Calculated properties

PdRuO4 (space group Cmmm); r2SCAN; maximum magnetic moment on an individual atom 0.98 μ_B; saturation magnetization 0.00 T; Fermi-level spin polarization magnitude 0.0 %; energy of the lowest non-ferromagnetic order relative to the ferromagnetic state -55 meV per magnetic atom
zinc-blende ZnSe (space group F-43m); HSE06; calculated smallest direct band-gap energy E_g,dir 2.42 eV; vs lab value: band gap 2.58 eV (298 K, direct)
FeGaRh2O6 (space group P-6m2); r2SCAN+U; magnetic moment per atom 0.00 μB/atom
Fe2Ni3Pd3 (space group R-3m); r2SCAN; atomic volume 12.8 A^3/atom
CuAuTe4 (space group P2/c); r2SCAN+rVV10; ΔE_f -0.07 eV atom⁻¹
lithium hexafluoroplatinate(IV) (space group P-31m); r2SCAN+rVV10; bulk modulus 29 GPa
Rb2LiAlF6 (space group P63mc); evGW0 from PBE; smallest direct gap from eigenvalue self-consistent GW0 12.73 eV
BaPtIn4 (space group Cmcm); r2SCAN; ΔE_f -0.62 eV atom⁻¹
NaLiOs2O6 (space group Pc); r2SCAN; density 8.06 g cm⁻³; decomposition energy ΔE_d (compound minus competing phases) 32 meV/atom; cohesive energy 5.04 eV atom⁻¹
h-BTO; r2SCAN; magnetic moment per atom 0.00 μB/atom
GdMgIr4 (space group F-43m); r2SCAN; shear modulus 41 GPa; elastic modulus (E) 115 GPa
Ca2SeI2 (space group P-3m1); r2SCAN+rVV10; density 4.05 g cm⁻³; decomposition energy ΔE_d (compound minus competing phases) 15 meV/atom; cohesive energy 4.04 eV atom⁻¹
Ba2Mn2SnAs4 (space group P-4m2); r2SCAN; density 5.65 g cm⁻³; decomposition energy ΔE_d (compound minus competing phases) 43 meV/atom; cohesive energy 3.66 eV atom⁻¹
CsMoSe2 (space group Immm); r2SCAN; atomic volume 35.8 A^3/atom
UIrPtGaSi (space group P4/nmm); r2SCAN; atomic volume 17.6 A^3/atom
NaMnInS3 (space group P63mc); r2SCAN; energy gain of the lowest magnetic state found (collinear or noncollinear) over the trial's own order 17.4 meV per magnetic atom; energy lowering due to spin noncollinearity with the structure frozen 17.5 meV per magnetic atom; angle between moments on the nearest non-collinearly aligned neighbours 120 °; E(lowest collinear) − E(noncollinear) 16.1 meV per magnetic atom; E(lowest coplanar or collinear) − E(noncoplanar) 0.0 meV per magnetic atom; ΔE = E(FM) − E(lowest order, noncollinear included) 151 meV per magnetic atom